{"formula": "ordered Al0.6In0.4P0.4Sb0.6", "sg": "Cm", "xc": "PET-OMat-S (machine-learned potential)", "bulk modulus [GPa]": 52}
{"formula": "ordered Ge0.875Si0.125", "sg": "P-4m2", "case": "biaxially strained by -0.8% in the (001) plane", "xc": "B3LYP", "remark": "doubtful: the k-mesh, or the interpolation on it, may be too coarse", "theoretical band gap [eV]": 1.36}
{"formula": "TiSn3S8", "sg": "R-3m", "case": "biaxially strained by +1% in the (11-20) plane", "xc": "PBEsol", "volume [Å³/atom]": 22.5}
{"formula": "In2AlGa2P4As", "sg": "Cm", "case": "-1.2% uniaxial strain along [100]", "xc": "vdW-DF2", "theoretical smallest direct gap [eV]": 0.949}